With HSE06, we obtain for an O vacancy with added 2 H near the interface of amorphous HfO2 on amorphous InGaZnO4 (2.0 Å into the amorphous InGaZnO4 from interface 2) (remark: one site in one model; a nearby site is lower; a lower state of another sort isn't counted; a lower structure may be missing; the passivant doesn't stay bonded at the defect; not checked against measurements) a binding energy (positive if bound) relative to 2 separate atoms of interstitial H 5.8 Å into the amorphous InGaZnO4, Fermi level at the VBM of amorphous InGaZnO4 of -0.83 eV, a dissociation energy into 2 separate interstitial H atoms 5.8 Å into amorphous InGaZnO4 (positive if bound), Fermi level at midgap in amorphous InGaZnO4 of -0.83 eV and an E_B (bound if positive) relative to 2 separate interstitial H atoms at 5.8 Å in a-InGaZnO4, for E_F = E_CBM(a-InGaZnO4) of -0.83 eV.